Simulation summary

Formula; Symmetry; Functional; Mean distance from the B site to its 6 nearest neighbours [Å]
Sc8B2N2Se3S; C2/m; DFT-r2SCAN; 2.389